First-principles data

Q: What does r2SCAN meta-GGA give for the (0001) surface plane of PbSb₂O₆ (lead metaantimonate) [P3̄1m, no. 162] (remark: may be polar)?
A: The surface energy is 1.51 J/m2.

Q: What does r2SCAN meta-GGA give for Sc₂MgO [R3̄m, no. 166]?
A: The shear modulus is 42 GPa and the Young's modulus is 107 GPa.